r2SCAN molecular dynamics gives one impact of a neutral 25 eV H atom on free monolayer of h-BN (incident along the normal, on a line that passes 0.71 Å from B at the top and 0.73 Å from N at the top, slab at 0 K) (remark: one trajectory, not a mean) a minimum projectile–B distance along the trajectory of 0.76 angstrom, a minimum projectile–N distance along the trajectory of 0.71 angstrom, a largest recoil energy imparted to any one boron atom of the target of 1.85 eV and a largest recoil energy imparted to any one nitrogen atom of the target of 1.36 eV.